According to HSE06-D3(BJ)//r2SCAN+rVV10, the reaction Hf(Me2amd)3* + Cl* → Hf vacancy + HfCl(Me2amd)3(g) (Me2amd = N,N'-dimethylacetamidinate) at a top Hf atom (originally bonded to 4 O and 3 Cl) on surface-chlorinated monoclinic HfO2(-111) (Cl coverage: 9.2 atoms/nm²) (1.31 nm² cell) (remark: not checked against measurements; includes the strain of a crowded layer; may include a rearrangement of the surface) has a desorption energy of the etching product of 2.32 eV.